Calculated properties

HSE gives a v<sub>O</sub><sup>0</sup> center (site 1 of 2) in MgIn<sub>2</sub>GeO<sub>6</sub> (R3, rhombohedral) (40-atom cell) a calculated widest gap near the Fermi level of 2.269 eV and a calculated gap between filled and empty levels of 2.269 eV.
HSE gives an Ir<sub>Mg</sub> center in wurtzite MgTe (P6<sub>3</sub>mc, hexagonal) (4.17% Ir) a calculated widest gap near the Fermi level of 1.764 eV, a calculated gap between filled and empty levels of 1.764 eV, a net spin moment of the cell of 3 μB and a largest spin moment on one atom of 1.684 μB. In experiments on undoped MgTe (β, wurtzite, P63mc), the band gap is 3.49 eV (direct).